Simulation summary

RuCoPbO6 (space group P312), neutral O vacancy, 27-atom cell / r2SCAN (remark: doubtful) / total spin moment per cell 5.155 μ_B / largest atomic spin magnetic moment 1.159 μ_B
(10-10) ScRhAs surface (space group P-62m, no. 189), 11.4 Å thick film / HSE06 / electron work function 3.55 eV
orthorhombic TlO4Cl (space group Pnma), (010) surface, 8.6 Å film / HISS / calculated VBM–CBM gap 6.57 eV
HfPt2Cu, slab model of the (100) surface, ~8 Å thick ({110} of the parent tetragonal lattice), outermost Cu replaced by Ag / HSE06 / density of states within about 0.2 eV of the Fermi energy 0.634 states/eV per atom
Hf2Zr2NbN5 (space group C2, no. 5), tungsten dopant on a zirconium site (site 1 of 2), 1-in-6 replacement / PET-OMat-S (machine-learned potential) / ΔE_sub 3.54 eV
Rh2Ga2Ge (space group P-3m1, no. 164) / PBEsol / density of states within about 0.4 eV of the Fermi energy 0.516 states/eV per atom
Li8IrO6 (space group R-3, no. 148), lead dopant on a lithium site (4-fold site), Pb doping level: 6.25% / PBEsol / density of states within about 0.4 eV of the Fermi energy 0.312 states/eV per atom / DOS spin polarization near EF -22.76 % / total spin moment per cell 0.991 μ_B / largest atomic spin magnetic moment 0.460 μ_B
(010) Mn2Pt6Ni surface (space group Fmmm, no. 69), 11.3 Å thick film / SOGGA (remark: not the ground state) / density of states within about 0.2 eV of the Fermi energy 1.113 states/eV per atom / DOS spin polarization near EF 28.77 % / largest atomic spin magnetic moment 3.295 μ_B
(11-20) SrZnOTe surface (space group P63mc, no. 186), 4.2 Å thick film / r2SCAN / surface energy σ 0.45 J m-2
TiTa3Nb2C3 (space group P3m1, no. 156), neutral carbon vacancy (site 1 of 3), 36-site supercell, all Δμ = 0 relative to the elemental phases / HSE06 (remark: doubtful: it includes the strain energy of another functional's geometry) / formation enthalpy 3.48 eV
CoCu4Al5 (space group C2/m, no. 12) / SevenNet-0 (machine-learned potential) / G_Hill 34.28 GPa / Young's modulus (Voigt–Reuss–Hill average) 92.92 GPa / ν_VRH 0.355 / longitudinal sound speed in the polycrystalline material 5.294 km/s / transverse sound velocity vt of the polycrystalline aggregate 2.508 km/s / Debye temperature from elastic constants 351.5 K
MgTl2Cl4 (space group C2/m) / PBEsol / lowest optical phonon frequency at Γ (imaginary shown as negative) 29.51 cm⁻¹
Ge3C2 (space group Imm2), (110) surface, 11.4 Å film / r2SCAN / mean distance to the closest neighbouring atom 2.021 angstrom / slab thickness between the outermost nuclei 11.53 angstrom / separation of the closest pair of atoms 1.909 angstrom
Pd2Si (space group P4/nmm), (100) surface, 7.4 Å film / LDA / electron work function 4.66 eV [lab value: Pd2Si (P-62m): work function = 5.1 eV]
ScSb5Se3Te6 (space group Cm) / HSE06+D3 / volume per atom 30.2 Å³ per atom
MnCo2Sn (space group Fm-3m, no. 225), gallium dopant on a tin site, 1-in-8 replacement / PBEsol+DMFT / maximum long-time d-shell magnetic moment in the paramagnetic phase 3.587 μ_B / largest unscreened (instantaneous) d-shell local moment 3.730 μ_B
(110) Sr2Sc2O5 surface (space group C2/m, no. 12), 7.7 Å thick film / HISS / IP 5.30 eV
vanadium(IV) sulfide (space group Cmce, no. 64), two-dimensional (2D) nanosheet, 1-layer slab / r2SCAN+D3(BJ) / IP 6.25 eV
(101) Nb2Pd surface (space group I4/mcm, no. 140), 9.9 Å thick film / BEEF-vdW (remark: doubtful: it includes the strain energy of another functional's geometry) / surface energy σ 2.05 J m-2
B4PAsSb2 (space group I-42m), neutral B vacancy, 32-atom cell / mBJ (remark: doubtful: the moment doesn't fit the electron count, so bands are partly filled on this k-mesh) / total spin moment per cell 0.778 μ_B / largest atomic spin magnetic moment 0.095 μ_B
RhGa4 (space group P-421c, no. 114) / optB86b-vdW (remark: doubtful: it includes the strain energy of another functional's geometry) / formation energy from the elements -0.29 eV atom⁻¹
Cu2GaAsSe4 (space group I-42m), (100) surface, 11.4 Å film / HSE06 / calculated VBM–CBM gap 0.00 eV
TiSn2TaSe8 (space group C2/m, no. 12), neutral selenium vacancy (site 1 of 4), 24-site supercell, all Δμ = 0 relative to the elemental phases / SCAN+rVV10 (remark: doubtful: it includes the strain energy of another functional's geometry) / formation enthalpy 1.41 eV
(100) CuSn2GaO4 surface (space group C2/m, no. 12), 5.6 Å thick film / HSE06 / calculated VBM–CBM gap 3.00 eV
(11-20) InGaF6 surface (space group R-3, no. 148), 7.8 Å thick film / r2SCAN / mean distance to the closest neighbouring atom 1.874 angstrom / slab thickness between the outermost nuclei 7.831 angstrom / separation of the closest pair of atoms 1.734 angstrom
(110) LaRu2AlO6 surface (space group Pmn21, no. 31), 8.9 Å thick film / SG4 (remark: doubtful: it includes the strain energy of another functional's geometry) / surface energy σ 1.18 J m-2
ScAuAgGa, (110) film, about 9 Å thick, with Cu for the outermost Ag / PBEsol / density of states within about 0.2 eV of the Fermi energy 0.464 states/eV per atom
Cd4Hg2Se3Te3 (space group Pm), neutral Hg vacancy (site 2 of 2), 24-atom cell / optPBE-vdW / calculated max. energy gap near EF 0.208 eV / calculated HOMO-LUMO energy gap ΔEHL 0.000 eV
Co4Pt5Ni (space group P4/mmm, no. 123), manganese dopant on a cobalt site (site 2 of 2), Mn doping level: 12.5% / r2SCAN / density of states within about 0.4 eV of the Fermi energy 0.808 states/eV per atom / DOS spin polarization near EF -56.80 % / total spin moment per cell 23.74 μ_B / largest atomic spin magnetic moment 3.951 μ_B
D022 TaPd3 (space group I4/mmm), V substituting for Pd (site 1 of 2), 1 in 27 / HSE06 / ΔE_sub 1.08 eV
(100) AgSn5 surface (space group Cmmm, no. 65), 7.5 Å thick film / r2SCAN / surface energy σ 0.34 J m-2
Pd8AuSn6 (space group R-3, no. 148), neutral tin vacancy, calculated in a cell of 30 atoms / r2SCAN+SOC / density of states within about 0.4 eV of the Fermi energy 0.405 states/eV per atom